First-principles data

Task: estimate the r2SCAN+rVV10 result for magnesium at the gallium position (Mg_{Ga}) (3-fold site) in FeGa3 (P42/mnm) (1 out of 24) (remark: doubtful).
Answer: net μ_spin per cell 1 μ_B and largest atomic spin magnetic moment 1.021 μ_B

Task: estimate the PBEsol+D3(BJ) result for silicon at the aluminum position (Si_{Al}) (site 2 of 4) in ordered Ga0.125Al0.875P (P-42m) (1 out of 14) (remark: doubtful).
Answer: net μ_spin per cell 0.174 μ_B and largest atomic spin magnetic moment 0.012 μ_B

Task: estimate the PBEsol result for cadmium at the yttrium position (Cd_{Y}) in B1 YN (1 out of 16) (remark: doubtful: the moment doesn't fit the electron count, so bands are partly filled on this k-mesh).
Answer: net μ_spin per cell 0.778 μ_B and largest atomic spin magnetic moment 0.067 μ_B

Q: What does r2SCAN give for a neutral F vacancy (site 2 of 3) in K3Ni2F7 (I4/mmm) (24-atom cell) (remark: not the ground state)?
A: The net μ_spin per cell is 7 μ_B and the largest atomic spin magnetic moment is 1.771 μ_B.